Q: What does HSE06 with spin–orbit coupling give for holes in La4TiO4Se4 [C2/m]?
A: The Seebeck coefficient at 600 K and a carrier concentration of 1e+18 cm⁻³ is 701 μV K⁻¹, the Seebeck coefficient at 600 K and a carrier concentration of 1e+19 cm⁻³ is 503 μV K⁻¹, the Seebeck coefficient at 600 K and a carrier concentration of 1e+20 cm⁻³ is 306 μV K⁻¹ and the Seebeck coefficient at 600 K and a carrier concentration of 1e+21 cm⁻³ is 116 μV K⁻¹.

Task: estimate the HSE06 with spin–orbit coupling result for electrons in Mg2Si2AsP3 [C2].
Answer: Seebeck coefficient at 600 K and a carrier concentration of 1e+18 cm⁻³ -450 μV K⁻¹, Seebeck coefficient at 600 K and a carrier concentration of 1e+19 cm⁻³ -257 μV K⁻¹ and Seebeck coefficient at 600 K and a carrier concentration of 1e+20 cm⁻³ -108 μV K⁻¹

Q: What does HSE06 with spin–orbit coupling give for electron carriers in AuSe<sub>3</sub>SrY [P2<sub>1</sub>/m]?
A: The Seebeck coefficient at 600 K and a carrier concentration of 1e+18 cm⁻³ is -524 μV K⁻¹, the Seebeck coefficient at 600 K and a carrier concentration of 1e+19 cm⁻³ is -328 μV K⁻¹ and the Seebeck coefficient at 600 K and a carrier concentration of 1e+20 cm⁻³ is -140 μV K⁻¹.

Q: What does r2SCAN with spin–orbit coupling give for electron carriers in Ba<sub>2</sub>LaS<sub>5</sub>Sn [Cmc2<sub>1</sub>] (remark: The undoped crystal's own electrons and holes change the coefficient by 10 μV/K or more up to 10²¹ per cm³ at 300 K, up to 10²¹ at 600 K and up to 10²¹ at 900 K, and the second set's often at heavier doping and lower temperature too. Those values, of which some even have their sign reversed, hang on the overlap, and on giving electrons and holes the same relaxation time. r2SCAN can close a real gap. HSE06 gives these bands no gap)?
A: The Seebeck coefficient at 600 K and a carrier concentration of 1e+18 cm⁻³ is 4 μV K⁻¹, the Seebeck coefficient at 600 K and a carrier concentration of 1e+19 cm⁻³ is 4 μV K⁻¹, the Seebeck coefficient at 600 K and a carrier concentration of 1e+20 cm⁻³ is 5 μV K⁻¹ and the Seebeck coefficient at 600 K and a carrier concentration of 1e+21 cm⁻³ is 12 μV K⁻¹.

Task: estimate the HSE06 with spin–orbit coupling result for holes in skutterudite iridium triantimonide.
Answer: Seebeck coefficient at 600 K and a carrier concentration of 1e+18 cm⁻³ 293 μV K⁻¹, Seebeck coefficient at 600 K and a carrier concentration of 1e+19 cm⁻³ 130 μV K⁻¹ and Seebeck coefficient at 600 K and a carrier concentration of 1e+20 cm⁻³ 47 μV K⁻¹

Task: estimate the r2SCAN with spin–orbit coupling result for electron carriers in Mg<sub>5</sub>Sb<sub>4</sub>Sr [P-3m1] (remark: The undoped crystal's own electrons and holes change the coefficient by 10 μV/K or more up to 10¹⁹ per cm³ at 900 K, and the second set's often at heavier doping and lower temperature too. Those values hang on the gap, and on giving electrons and holes the same relaxation time. r2SCAN usually makes a gap too narrow. HSE06 gives these bands a gap of 0.71 eV).
Answer: Seebeck coefficient at 600 K and a carrier concentration of 1e+18 cm⁻³ -582 μV K⁻¹, Seebeck coefficient at 600 K and a carrier concentration of 1e+19 cm⁻³ -391 μV K⁻¹, Seebeck coefficient at 600 K and a carrier concentration of 1e+20 cm⁻³ -197 μV K⁻¹ and Seebeck coefficient at 600 K and a carrier concentration of 1e+21 cm⁻³ -43 μV K⁻¹

Q: What does HSE06 with spin–orbit coupling give for electrons in Hg2CdS3 [Cmc21]?
A: The Seebeck coefficient at 600 K and a carrier concentration of 1e+18 cm⁻³ is -298 μV K⁻¹ and the Seebeck coefficient at 600 K and a carrier concentration of 1e+19 cm⁻³ is -129 μV K⁻¹.

Q: What does r2SCAN with spin–orbit coupling give for electron carriers in Bi<sub>2</sub>BrHoO<sub>4</sub> [P4/mmm]?
A: The Seebeck coefficient at 600 K and a carrier concentration of 1e+18 cm⁻³ is -432 μV K⁻¹, the Seebeck coefficient at 600 K and a carrier concentration of 1e+19 cm⁻³ is -240 μV K⁻¹ and the Seebeck coefficient at 600 K and a carrier concentration of 1e+20 cm⁻³ is -86 μV K⁻¹.

Task: estimate the HSE06 with spin–orbit coupling result for electrons in MgPdTeO6 [P-31c].
Answer: Seebeck coefficient at 600 K and a carrier concentration of 1e+18 cm⁻³ -805 μV K⁻¹, Seebeck coefficient at 600 K and a carrier concentration of 1e+19 cm⁻³ -607 μV K⁻¹, Seebeck coefficient at 600 K and a carrier concentration of 1e+20 cm⁻³ -409 μV K⁻¹ and Seebeck coefficient at 600 K and a carrier concentration of 1e+21 cm⁻³ -214 μV K⁻¹

Task: estimate the r2SCAN with spin–orbit coupling result for holes in Bi<sub>3</sub>SbTe<sub>6</sub> [R-3m] (remark: The undoped crystal's own electrons and holes change the coefficient by 10 μV/K or more up to 10¹⁹ per cm³ at 300 K, up to 10²⁰ at 600 K and up to 10²⁰ at 900 K, and the second set's often at heavier doping and lower temperature too. Those values hang on the gap, and on giving electrons and holes the same relaxation time. r2SCAN usually makes a gap too narrow. HSE06 gives these bands a gap of 0.12 eV).
Answer: Seebeck coefficient at 600 K and a carrier concentration of 1e+18 cm⁻³ 36 μV K⁻¹, Seebeck coefficient at 600 K and a carrier concentration of 1e+19 cm⁻³ 90 μV K⁻¹, Seebeck coefficient at 600 K and a carrier concentration of 1e+20 cm⁻³ 174 μV K⁻¹ and Seebeck coefficient at 600 K and a carrier concentration of 1e+21 cm⁻³ 63 μV K⁻¹

Task: estimate the HSE06 with spin–orbit coupling result for holes in rock-salt yttrium monoantimonide [Fm-3m].
Answer: Seebeck coefficient at 600 K and a carrier concentration of 1e+18 cm⁻³ -16 μV K⁻¹, Seebeck coefficient at 600 K and a carrier concentration of 1e+19 cm⁻³ -16 μV K⁻¹, Seebeck coefficient at 600 K and a carrier concentration of 1e+20 cm⁻³ -15 μV K⁻¹ and Seebeck coefficient at 600 K and a carrier concentration of 1e+21 cm⁻³ 11 μV K⁻¹

Q: What does r2SCAN with spin–orbit coupling give for electron carriers in Cu(C<sub>4</sub>H<sub>4</sub>N<sub>2</sub>)(SCN) [P2<sub>1</sub>] (remark: The undoped crystal's own electrons and holes change the coefficient by 10 μV/K or more up to 10¹⁸ per cm³ at 900 K, and the second set's often at heavier doping and lower temperature too. Those values hang on the gap, and on giving electrons and holes the same relaxation time. r2SCAN usually makes a gap too narrow. HSE06 gives these bands a gap of 2.49 eV; The electrons are so heavy that they may hop rather than move in bands, which the calculation assumes)?
A: The Seebeck coefficient at 600 K and a carrier concentration of 1e+18 cm⁻³ is -804 μV K⁻¹, the Seebeck coefficient at 600 K and a carrier concentration of 1e+19 cm⁻³ is -605 μV K⁻¹, the Seebeck coefficient at 600 K and a carrier concentration of 1e+20 cm⁻³ is -407 μV K⁻¹ and the Seebeck coefficient at 600 K and a carrier concentration of 1e+21 cm⁻³ is -206 μV K⁻¹.